Calculated properties

[PBE] Sc2Ta2GaAs (space group #22): Voigt–Reuss–Hill shear modulus = 85.52 GPa, modulus of elasticity (Hill average) = 210.5 GPa
[PBE] indium monoselenide (space group #160), two-dimensional crystal, 1L nanosheet: CBM effective mass = 0.19 mₑ